First-principles data

Q: What does TASK give for a regular Si-Si bond near the SiO2/Si0.5Ge0.5(001) interface with Si0.5Ge0.5 strained to Si (1.6 Å into the Si0.5Ge0.5 from interface 1, at a site bonded to 1 Ge + 1 O + 2 Si) (remark: one site in one model; shallow levels aren't counted)?
A: The thermodynamically stable charge state for all Fermi levels in the Si0.5Ge0.5 gap is 0.00 e.